DFT results

| crystal | theory | reaction barrier measured from the adsorbed reactant [eV] |
|---|---|---|
| RhCl(PF₃)* → RhCl* + PF₃* on Rh(111) | RPBE//rev-vdW-DF2 | 0.53 |